Computed values

| crystal | symmetry | case | method | remark | result |
|---|---|---|---|---|---|
| PtTaSe3Te | Cm, monoclinic | Nb at the Ta position, 25% Nb | HSE06+D3(BJ) | - | density of states within about 0.4 eV of the Fermi energy 0.362 states/eV per atom |
| GaIn5As2Sb4 | Pm, monoclinic | neutral antisite As on the Sb sublattice (site 1 of 4), 24-atom cell | DFT (LDA) | - | density of states within about 0.4 eV of the Fermi energy 0.497 states/eV per atom |
| MoTa3 | P2_1/m, monoclinic | - | DFT-r2SCAN | - | cell parameter a 5.410 angstrom; unit-cell parameter b 4.617 angstrom; lattice parameter c 5.647 angstrom; density ρ 15.29 g/cm³; mean nearest-neighbour distance 2.744 angstrom; lattice parameter β (conventional cell) 100.4 degrees |
| alpha-cristobalite SiO2 | P4_12_12, tetragonal | Nb at the Si position, 25% Nb | DFT-HSE06 | doubtful | highest spin moment of any atom 0.439 Bohr magnetons |
| MgAuZn2 | I-4m2 | (100) surface, 12.2 Å film | DFT-PBEsol | - | density of states within about 0.2 eV of the Fermi energy 0.280 states/eV per atom |
| Sr2GeO4 | P21/c | Bi substituting for Sr (8-fold site), 1 in 8 | DFT-PBEsol | - | calculated largest energy gap near the Fermi level 2.690 eV; calculated E_LUMO − E_HOMO 0.413 eV |
| Al2B3N5 | I-4m2, tetragonal | Si at the B position (site 2 of 2), 16.7% Si | DFT-r2SCAN | - | cell parameter a 2.791 angstrom; lattice parameter c 20.28 angstrom; avg. dopant–NN distance (4 neighbors) 1.760 angstrom; relative change in volume per atom 4.454 % |
| Zn2Au3Pd7 | Fmmm, orthorhombic | - | vdW-DF3-opt1 | - | density of states within about 0.4 eV of the Fermi energy 0.734 states/eV per atom |
| AuZr4C2As | P-6m2, hexagonal | Hf at the Zr position (site 2 of 2), 1 in 16 | HSE03 | - | density of states within about 0.4 eV of the Fermi energy 0.440 states/eV per atom |
| VInO4 | - | (001)-oriented film, about 7 Å thick, with S for the outermost O | DFT-PBEsol | - | density of states within about 0.2 eV of the Fermi energy 0.360 states/eV per atom; spin polarization P close to the Fermi level 53.75 % |
| ErSCl | Pmmn, orthorhombic | freestanding sheet, 1 layer | HSE06+D3(BJ) | - | valence band maximum below the vacuum level 7.42 eV |
| SnHfGe2O7 | C2 | - | DD-r²SCANH | - | calculated largest energy gap near the Fermi level 4.926 eV; calculated E_LUMO − E_HOMO 4.926 eV |